DFT results

Calculations on a native O interstitial in monoclinic ZrO₂ (space group P2₁/c, No. 14) (charge -1, spin 1/2, about C1 symmetry, nucleus: Zr with 7 O at 2.06 to 2.29 Å, 3.19 Å from the atom with the most spin) with r2SCAN on HSE06 geometries (remark: this charge is never the stable one; the sign means little, as η is near 1) yield a quadrupole coupling eQVzz/h of ⁹¹Zr of -20.7 MHz. With r2SCAN on HSE06 geometries, we obtain for a Ge atom occupying a Hf lattice site in monoclinic ordered Hf₀.₅Zr₀.₅O₂ (space group Pc, No. 7) (polar orthorhombic phase, Hf and Zr in alternate (001) planes, charge -1, spin 1/2, about C1 symmetry, nucleus: Zr with 7 O at 2.06 to 2.29 Å, 3.45 Å from the atom with the most spin) (remark: this charge is never the stable one; the sign means little, as η is near 1) a quadrupole coupling eQVzz/h of ⁹¹Zr of 18.4 MHz.